Computed values

crystal & functional & remark & activation barrier from the adsorbed reactant [eV] & energy of the transition state relative to the gas-phase reactant [eV] \\
\hline
AlF* → Al* + F* on Rh(100) & RPBE//rev-vdW-DF2 & - & 2.24 & -0.97 \\
SiF$_{4}$* → SiF$_{3}$* + F* on Ir(100) & optB88-vdW//rev-vdW-DF2 & the same calculation in rev-vdW-DF2 missed its lab check & 0.86 & 0.57 \\